Calculated properties

| Compound | Symmetry | Case | Functional | Remark | Result |
|---|---|---|---|---|---|
| beta-Si3N4 | - | S_N center, N site, CN = 3 (Si), d_avg = 1.73 Å, M = 1 μB (q = 0), 0 μB (q = -1) | r²SCAN + one-dimensional multiphonon theory with HSE06 coupling | one charge is never the lowest (negative U); from an extrapolated curve; other routes probably dominate; such values missed their lab check badly, and real capture can be far faster | hole-capture cross section of the -1 charge state at room temperature, direct multiphonon process 5.7e-20 cm² |
| beta-Ga2O3 | C2/m | W_Ga center, Ga site, CN = 6 (O), d_avg = 2.00 Å, M = 0 μB (q = +3), 1 μB (q = +2) | r²SCAN + one-dimensional multiphonon theory with HSE06 coupling | from an extrapolated curve; other routes probably dominate; depends on where the coupling is taken; such values missed their lab check badly, and real capture can be far faster | direct NMP electron capture cross section, 300 K, charge state +3 1.5e-15 cm² |